Computed values

According to DFT-PBEsol, Cs₄Co₂SeS₃F₂ (space group No. 8) (remark: doubtful) has a hole mass (harmonic mean over directions) of 2.303 m_e.